Simulation summary

With DFT-HSE06, we obtain for the MgZnMnF₆ (101̄0) surface in P3̄1c, no. 163 (terminated by half a plane of Mn₂F₄, with MgZnF₄ beneath, from the bulk band edges) an electron affinity (EA) of 1.9 eV.
Calculations on the (-112) surface of Hf3TiO8 in P-1 (ending in 2 O over 3 O, from the bulk band edges) with DFT-r2SCAN yield an electron affinity (EA) of 3.9 eV.
Calculations on the (001) surface of AsSe2 in C2 (ending in Se over Se and As, from the bulk band edges) with r2SCAN+rVV10 yield an electron affinity (EA) of 4.0 eV.
With DFT-HSE06, we obtain for the (001) surface of Ba2La2Co4O11 in Pmmm (ending in Co2O3 over 2 O, from the bulk band edges) an electron affinity (EA) of 4.2 eV.
Calculations on the LuV₂O₆ (001) surface in P1̄, no. 2 (O-terminated, with O and V beneath, from the bulk band edges) with DFT-HSE06 yield an electron affinity (EA) of 4.7 eV.
Calculations on the SrRh₂O₄ (001) surface in Pmmn, no. 59 (terminated by half a plane of Rh, with Sr beneath, from the bulk band edges) with DFT-HSE06 yield an electron affinity (EA) of 1.4 eV.
Calculations on the La₆IrO₁₂ (112̄0) surface in R3̄, no. 148 (La-terminated, with O beneath, from the bulk band edges) with DFT-HSE06 yield an electron affinity (EA) of 2.2 eV.
Calculations on the (100) surface of BaSi2O5 in C2/c (ending in half a plane of O over half a plane of SiO, half a plane of SiO, half a plane of O and O, from the bulk band edges) with DFT-HSE06 yield an electron affinity (EA) of 1.9 eV.
Calculations on the (001) surface of SeS in Fddd (ending in Se over 2 S, from the bulk band edges) with r2SCAN+rVV10 yield an electron affinity (EA) of 3.8 eV.
With r2SCAN+rVV10, we obtain for the (010) surface of HgCdS2 in Pmn21 (ending in half a plane of HgS over HgS, from the bulk band edges) an electron affinity (EA) of 5.3 eV.
With DFT-HSE06, we obtain for the CaZrO₃ (0001) surface in R3̄, no. 148 (Ca-terminated, with 3 O beneath, from the bulk band edges) an electron affinity (EA) of -1.4 eV.
With DFT-r2SCAN, we obtain for the LaY₃O₆ (001) surface in C2, no. 5 (YO₂-terminated, with YO beneath, from the bulk band edges) an electron affinity (EA) of 0.8 eV.
With DFT-HSE06, we obtain for the ZnBeTe₂ (101) surface in I4̄2d, no. 122 (terminated by half a plane of Te, with Zn beneath, from the bulk band edges) an electron affinity (EA) of 3.4 eV.
Calculations on the Ni₂Sc₂O₇ (100) surface in Fd3̄m, no. 227 (terminated by half a plane of Ni₂Sc₂, with O beneath, from the bulk band edges) with DFT-HSE06 yield an electron affinity (EA) of 5.9 eV.
With DFT-r2SCAN, we obtain for the AgAlGeO₄ (112) surface in I4̄, no. 82 (terminated by half a plane of O, with 2 O and AgAlGe beneath, from the bulk band edges) an electron affinity (EA) of 5.1 eV.
With DFT-HSE06, we obtain for the mullite-type Bi₂Al₄O₉ (100) surface (Bi-terminated, with AlO₂ beneath, from the bulk band edges) an electron affinity (EA) of 1.5 eV.
With r2SCAN+rVV10, we obtain for the Rb₃Tm₂Cu₄Br₁₃ (100) surface in Pn3̄, no. 201 (terminated by Rb₃Br₄ (out of Rb₃Br₅), with 2 Cu beneath, from the bulk band edges) (remark: 4f levels left out) an electron affinity (EA) of 2.2 eV.
Calculations on the CaSn(AsO₄)₂ (112̄) surface in C2/m, no. 12 (O-terminated, with O beneath, from the bulk band edges) with DFT-HSE06 yield an electron affinity (EA) of 4.4 eV.
With DFT-HSE06, we obtain for the LiNb₁₃O₃₃ (100) surface in C2/m, no. 12 (terminated by half a plane of O, with Nb, O, half a plane of O, NbO, O, half a plane of O and NbO₂ beneath, from the bulk band edges) an electron affinity (EA) of 3.7 eV.
With DFT-HSE06, we obtain for the Ba₃Sc₂O₅F₂ (001) surface in I4/mmm, no. 139 (F-terminated, with Ba beneath, from the bulk band edges) an electron affinity (EA) of -1.3 eV.
Calculations on the (100) surface of perovskite YTiO3 in Pnma (ending in 2 O over Y, from the bulk band edges) with DFT-HSE06 yield an electron affinity (EA) of 1.6 eV.
Calculations on the SrSn(PO₄)₂ (311) surface in C2/c, no. 15 (terminated by half a plane of O, with half a plane of O and O beneath, from the bulk band edges) with DFT-r2SCAN yield an electron affinity (EA) of 3.6 eV.
With DFT-HSE06, we obtain for the Ba₂TeSe₅ (110) surface in Cm, no. 8 (BaSe₂-terminated, with Te beneath, from the bulk band edges) an electron affinity (EA) of 3.6 eV.
With r2SCAN+U, we obtain for the CrTiWO₆ (100) surface in P4₂nm, no. 102 (terminated by 3 O, with CrTiW beneath, from the bulk band edges) an electron affinity (EA) of 5.2 eV.